First-principles data

Calculations on Si on Ge's site next to Y on Ge's site in alpha-quartz GeO2 (P3121) (charge -1, C1 symmetry, local vibrational mode: the 4th highest of 7, in a phonon gap) with r2SCAN (remark: its lab check passed, but had no case like this; the structure may be metastable in r2SCAN; may lie within the host's longitudinal optical band) yield a wave number within the harmonic approximation of 638 cm^-1 and a wavenumber ν̃ in the harmonic approximation (Si-30 replacing Si-28 on the defect's Si site) of 632 cm^-1.
With r2SCAN, we obtain for N$_\text{O}$–v$_\text{Sc}$ in cubic Sc$_2$O$_3$ (#206) (charge -3, C1 symmetry, further mode above the host's phonon bands: the highest of 2 calculated, largest on an O with 3 Sc as neighbours) (remark: the defect has a further local mode, which wasn't calculated) a wave number within the harmonic approximation of 5504 cm^-1.
With RPBE at r2SCAN's lattice, we obtain for O$_\text{P}$–Si$_\text{In}$ in zinc-blende InP (charge 0, Cs symmetry, local vibrational mode: the 3rd highest of 8) a harmonic vibrational frequency (64-site supercell, single k-point) of 396 cm^-1.
Calculations on the band of the O-H stretch of hydrogen-bonded OH bonded to Si (one mode per cell) at the reacting site after the step O-HfCl(OH)2* + H2O → O-Hf(OH)3* + HCl (earlier: HfCl4 binds at O-H and loses Cl as HCl, then H2O replaces the grafted group's Cl with OH, releasing HCl (twice)) on hydroxylated (101) face of α-cristobalite SiO$_2$ with 4.9 OH nm⁻² present as single silanols (1.6 nm² cell) with PBEsol (remark: such values missed their lab check in r2SCAN+rVV10; the product may have lower forms) yield a wave number (harmonic) of 3055 cm^-1.
Calculations on the band of the bend of CH bonded to two C and Ru (mixed with the C-C stretch of CH bonded to two C and Ru; the highest in wavenumber of 7 such; 2 modes per cell) at the reacting site after the step RuCp2 → Ru(C5H5)* + C5H5* on clean Ru(0001) (1.0 nm² cell) with PBEsol (remark: such values missed their lab check in r2SCAN+rVV10; the product may have lower forms) yield an intensity-weighted harmonic frequency ΣI_iω_i/ΣI_i of 1401 cm^-1.
With PBEsol, we obtain for the band of the Ru-C stretch of C bonded to O, Ru and two W (the lower in wavenumber of 2 such; one mode per cell) at the reacting site after the step Ru(dmbd)(CO)3 → Ru(dmbd)(CO)2* + CO* (dmbd = 2,3-dimethylbutadiene) on clean W(110) (1.1 nm² cell) (remark: such values missed their lab check in r2SCAN+rVV10; the product may have lower forms) a wave number (harmonic) of 455 cm^-1.
Calculations on Si$_\text{La}$–Y$_\text{La}$ in hexagonal La$_2$O$_3$ (charge +1, C1 but nearly Cs symmetry, local vibrational mode: the 3rd highest of 4, mainly a stretch of O-Si) with r2SCAN (remark: its lab check passed, but had no case like this) yield a wave number within the harmonic approximation of 812 cm^-1 and a wavenumber ν̃ in the harmonic approximation (Si-30 replacing Si-28 on the defect's Si site) of 808 cm^-1.
Calculations on B$_\text{Mg}$–Ga$_\text{Mg}$ in rock-salt MgO (charge 0, Cs symmetry, local vibrational mode: the highest of 3, an asymmetric O-B-O stretch) with RPBE at r2SCAN's lattice (remark: its lab check passed, but had no case like this) yield a wave number within the harmonic approximation of 1247 cm^-1.